Calculated properties

r2SCAN predicts that orthorhombic ordered In0.5Al3.5NSb3 (space group #25) (on the lattice of InAl7N2As6) has a calculated band gap of 0.00 eV.
r2SCAN predicts that trigonal Ni3MgLi2H9 (space group #164) (+1.5% biaxial strain in the (0001) plane) has a volume of 7.0 Å³/atom.
TM gives orthorhombic ordered Mg0.5Zn0.5S0.75Te0.25 (space group #47) a calculated band gap of 0.00 eV.
DD-r²SCANH predicts that monoclinic ordered Ga0.25In0.25Al0.5N (space group #12) (on the lattice of ScInAl2N4) has a calculated band gap of 3.29 eV.
r2SCAN gives Th3P4-type La3Te4 (+2% uniaxial strain along [110]) a density of states within about 0.4 eV of the Fermi level of 0.785 states/eV per atom, an energy relative to the unstrained cell of 2.132 meV/atom and a uniaxial stress, positive in tension of 0.898 GPa.
PBEsol predicts that orthorhombic Ga2PN (space group #26) has a bulk modulus of 121 GPa.
PET-OMat-S (machine-learned potential) gives tetragonal CoV6Si7 (space group #123) a formation energy of -0.29 eV/atom.
PBEsol gives monoclinic In2Ni2Sr (space group #12) a lattice constant a of 10.58 Å, a lattice constant b of 4.077 Å, a lattice constant c of 4.970 Å, a density of 6.958 g/cm³, a mean distance to the nearest neighbour of 2.612 Å and a β of the conventional cell of 104.6 °.
TPSS predicts that CuH (space group P63mc) (+2.4% biaxial strain in the (0001) plane) has a mean electron effective mass of 0.17 m_e.
PET-OMat-S (machine-learned potential) gives hexagonal Zr3MgC2 (space group #194) a lowest optical phonon at the zone centre (negative if imaginary) of 26.73 cm⁻¹.
PBEsol gives orthorhombic BiIn2S4 (space group #74) (+1.5% uniaxial strain along [010]) a calculated band gap of 0.00 eV.
DSH gives monoclinic NbLu2LiO6 (space group #14) a calculated smallest direct gap of 6.624 eV.